Within optB88-vdW//rev-vdW-DF2, the reaction 4/3 RuOF4(g) + 4/3 SiH4(g) → Ru(s) + 1/3 RuO4(g) + 4/3 SiF4(g) + 8/3 H2(g) (remark: this method missed its lab check, putting depositions too far uphill) is found to have an electronic energy change of the reaction, ΔE of -10.93 eV, a Gibbs free energy of reaction at 200 °C and 1 bar partial pressure of each gas of -11.69 eV, a Gibbs free energy of reaction at 300 °C and 1 bar partial pressure of each gas of -11.84 eV and a Gibbs free energy of reaction at 400 °C and 1 bar partial pressure of each gas of -11.99 eV.
Within r2SCAN+rVV10//rev-vdW-DF2, the reaction MoH2Cp2(g) + 10 NH3(g) → Mo(s) + 10 HCN(g) + 16 H2(g) (remark: this method missed its lab check, putting depositions too far uphill) is found to have an electronic energy change of the reaction, ΔE of 22.68 eV, a Gibbs free energy of reaction at 200 °C and 1 bar partial pressure of each gas of 9.47 eV, a Gibbs free energy of reaction at 300 °C and 1 bar partial pressure of each gas of 7.44 eV and a Gibbs free energy of reaction at 400 °C and 1 bar partial pressure of each gas of 5.38 eV.
the reaction 7/2 IrSi(s) + Ir(acac)(CO)2(g) → 3/2 Ir3Si(s) + 2 SiO2(s) + 21/4 C(s) + 7/4 CH4(g) (acac: acetylacetonate) was studied in RPBE//rev-vdW-DF2 (remark: this method missed its lab check, putting depositions too far uphill), where its electronic energy change of the reaction, ΔE equals -7.40 eV, its Gibbs free energy of reaction at 200 °C and 1 bar partial pressure of each gas equals -7.03 eV, its Gibbs free energy of reaction at 300 °C and 1 bar partial pressure of each gas equals -6.95 eV and its Gibbs free energy of reaction at 400 °C and 1 bar partial pressure of each gas equals -6.85 eV.
the reaction Ir(EtCp)(CO)2(g) → Ir(s) + 19/20 cyclo[C(CHCH3)CHCHCHCH](g) + 2 CO(g) + 7/20 CH4(g) was studied in optB88-vdW//rev-vdW-DF2 (remark: this method missed its lab check, putting depositions too far uphill), where its electronic energy change of the reaction, ΔE equals 1.87 eV, its Gibbs free energy of reaction at 200 °C and 1 bar partial pressure of each gas equals 0.02 eV, its Gibbs free energy of reaction at 300 °C and 1 bar partial pressure of each gas equals -0.32 eV and its Gibbs free energy of reaction at 400 °C and 1 bar partial pressure of each gas equals -0.66 eV.
the reaction Rh(cod)Cp(g) + 13 NH3(g) → Rh(s) + 13 HCN(g) + 43/2 H2(g) (cod: 1,5-cyclooctadiene) was studied in optB88-vdW//rev-vdW-DF2 (remark: this method missed its lab check, putting depositions too far uphill), where its electronic energy change of the reaction, ΔE equals 26.33 eV, its Gibbs free energy of reaction at 200 °C and 1 bar partial pressure of each gas equals 7.99 eV, its Gibbs free energy of reaction at 300 °C and 1 bar partial pressure of each gas equals 5.20 eV and its Gibbs free energy of reaction at 400 °C and 1 bar partial pressure of each gas equals 2.36 eV.